Computed values

At the r2SCAN level, rhombohedral Pt6Y2B (R-3m) shows an ε_2^inter(0.5 eV) of 68, an ε_2^inter(0.75 eV) of 31, an ε_2^inter(1 eV) of 19, an ε_2^inter(1.25 eV) of 19, an ε_2^inter(1.5 eV) of 23 and an ε_2^inter(2 eV) of 31.